First-principles data

transition-state theory on HSE06-D3(BJ)//r2SCAN+rVV10 gives the reaction O-H* + MoO2Cl2 → O-MoO2Cl* + HCl at a full inhibitor layer of butylsilane (bound by SiH3(nBu) + H* → SiC4H11* + H2; 2.7 per nm²) on amorphous Al₂O₃ surface with an OH density of 7.2 nm⁻² (lateral cell area 1.11 nm², under 10 Pa of gas) (remark: not checked against measurements; one patch of a glass that a learned potential made; the slab has a lower form; with estimated vibrations) a lg(r_net / s⁻¹) per site, competing pathways excluded, T = 250 °C of 3.7, a lg(r_net / s⁻¹) per site, competing pathways excluded, T = 400 °C of 2.7 and a lg(r_net / s⁻¹) per site, competing pathways excluded, T = 550 °C of 2.0.

transition-state theory on r2SCAN+rVV10 gives the reaction [C6H4N3]* + HfCp(NMe2)3 → NMe2* + [C6H4N3]Hf(C5H5)(NMe2)2* (HfCp(NMe2)3 = (cyclopentadienyl)tris(dimethylamido)hafnium) at a full inhibitor layer of benzotriazole (bound by benzotriazole + OH* → C6H4N3* + H2O; 4.2 per nm²) on amorphous HfO2 with 6.7 OH per nm² (1.19 nm² cell, gas at 10 Pa) (remark: not checked against measurements; a higher saddle may lie on the way; a product has no bond to the surface, and might desorb; from a constrained structure, not a true saddle; one patch of a glass that a learned potential made; with estimated vibrations) a log10 of the backward rate constant (s⁻¹) at 250 °C of -11.8.

r2SCAN+rVV10 gives the reaction N-H* + MoO2Cl2 → N-MoOCl2(OH)* on θ-phase TaN(0001) capped by one monolayer of NH in the next N positions (0.89 nm² supercell) a partial charge of the reacting H atom at the transition state from Bader analysis of 0.61 e, a partial charge of the reacting Mo atom at the transition state from Bader analysis of 2.26 e and a partial charge of the reacting O atom at the transition state from Bader analysis of -1.10 e.

transition-state theory on HSE06-D3(BJ)//r2SCAN+rVV10 predicts that the reaction O-[C5H10F3Si]* + MoCl5 → O-MoCl4* + [C5H10F3Si]Cl at a full inhibitor layer of (dimethylamino)dimethyl(3,3,3-trifluoropropyl)silane (bound by SiMe2(C2H4CF3)(NMe2) + H* → SiC5H10F3* + C2H7N; 2.1 per nm²), less one molecule per cell, on amorphous SiO₂ surface with an OH density of 4.1 nm⁻² (lateral cell area 1.45 nm², under 10 Pa of gas) (remark: not checked against measurements; one patch of a glass that a learned potential made; the slab has a lower form; with estimated vibrations) has a log10 of the rate constant from the adsorbed state in s⁻¹ at 400 °C of -5.4.

optB88-vdW//r2SCAN+rVV10 gives the reaction MoCl5 → MoCl4* + Cl* at a full inhibitor layer of butanethiol (bound by BuSH → C4H9S* + ½ H2; 5.3 per nm²) on O-precovered W(110) (θ = 0.5 ML, threefold hollows, 2×1 structure) (1.70 nm² supercell) (remark: not checked against measurements; a higher saddle may lie on the way; an inhibitor lifts off the surface, over an unknown barrier; an unconfirmed saddle; includes a rearrangement of the surface; the inhibitors move aside, over an unknown barrier) an energy of the transition state with respect to the separated reactants of 0.90 eV.

optB88-vdW//r2SCAN+rVV10 gives the reaction Ru(tmm)(CO)3 → Ru(tmm)(CO)2* + CO* (Ru(tmm)(CO)3 = tricarbonyl(trimethylenemethane)ruthenium) at a full inhibitor layer of (3-aminopropyl)triethoxysilane (bound by APTES → SiC9H22NO3* + ½ H2; 1.3 per nm²) on bare Ru(0001) (1.57 nm² cell) (remark: not checked against measurements; the inhibitors move aside, over an unknown barrier; the top may be a constrained point on the way into the layer) an energy of the transition state with respect to the separated reactants of -0.27 eV and a transition-state destabilization by the inhibitor (positive if raised), inhibited minus uninhibited surface at their respective best sites of 2.88 eV.

transition-state theory on r2SCAN+rVV10 predicts that the reaction Mo(CO)6 → Mo(CO)5* + CO* at a full inhibitor layer of 1-octanethiol (bound by OctSH → C8H17S* + ½ H2; 5.6 per nm²) on bare TiN(100) (1.78 nm² cell, gas at 10 Pa) (remark: not checked against measurements; from a constrained structure, not a true saddle; other bonds change too; with estimated vibrations) has an Ea(from adsorbed state, 250 °C) in the Arrhenius rate law of 8.56 eV, a log10 of the forward prefactor in s⁻¹ at 250 °C, with the adsorbed state as the initial state of 10.6, a log10 of the rate constant from the adsorbed state in s⁻¹ at 250 °C of -71.8 and a log10 of the reaction probability per impingement at T = 250 °C of -86.3.

transition-state theory on rev-vdW-DF2//r2SCAN+rVV10 gives the reaction [C4H9S]* + Si(NCO)4 → NCO* + [C4H9S]Si(NCO)3 at a full inhibitor layer of butanethiol (bound by BuSH → C4H9S* + ½ H2; 6.1 per nm²), less one molecule per cell, on bare Cu(111) (1.48 nm² cell, gas at 10 Pa) (remark: not checked against measurements; with estimated vibrations) an Ea(from adsorbed state, 250 °C) in the Arrhenius rate law of 2.19 eV, a log10 of the rate constant from the adsorbed state in s⁻¹ at 250 °C of -9.3, a log10 of the backward rate constant (s⁻¹) at 250 °C of -0.6 and a log10 of the reaction probability per impingement at T = 250 °C of -22.3.

transition-state theory on rev-vdW-DF2//r2SCAN+rVV10 gives the reaction MoO2Cl2 → MoO2Cl* + Cl* at a full inhibitor layer of aniline (bound by aniline → C6H6N* + ½ H2; 3.0 per nm²) on bare rhodium(111) (lateral cell area 0.99 nm², under 10 Pa of gas) (remark: not checked against measurements; its electronic state is in doubt; r2SCAN+rVV10's magnetism here may be an artefact; with estimated vibrations) a log10 of the rate constant from the adsorbed state in s⁻¹ at 400 °C of 6.8.

rev-vdW-DF2//r2SCAN+rVV10 predicts that tricarbonyl(trimethylenemethane)ruthenium adsorbed on a full inhibitor layer of aniline (bound by aniline + OH* → C6H6N* + H2O; 2.7 per nm²) on amorphous MoO₃, OH coverage 4.1 nm⁻² (native MoOx model) (1.46 nm² supercell) (remark: not checked against measurements; one patch of a glass that a learned potential made) has an energy of molecular adsorption, with negative values meaning bound of -0.69 eV.

transition-state theory on optB88-vdW//r2SCAN+rVV10 predicts that the reaction Si-H* + MoOCl4 → Si-Cl* + MoHOCl3 on Si(100)-(2×1), with one H on each dimer atom (1.18 nm² cell, gas at 10 Pa) (remark: r2SCAN+rVV10 missed its lab check on sticking probabilities) has a log10 of the backward rate constant (s⁻¹) at 250 °C of 6.4 and a log10 of the reaction probability per impingement at T = 250 °C of -4.8.

ωB97M-V//r2SCAN+rVV10 predicts that the reaction N-H* + Hf(MeCp)2Me(OMe) → N-Hf(MeCp)2Me* + MeOH (Hf(MeCp)2Me(OMe) = methoxo(methyl)bis(methylcyclopentadienyl)hafnium) on amorphous Si3N4 with 4.3 F and 4.3 NH per nm² (1.16 nm² cell) (remark: r2SCAN+rVV10 missed its lab check on barriers; its edge-sharing tetrahedra may be unusually reactive; one patch of a glass that a learned potential made; the slab has a lower form) has an activation energy Ea referenced to the adsorbed state of 1.23 eV and an energy of the transition state with respect to the separated reactants of 0.08 eV.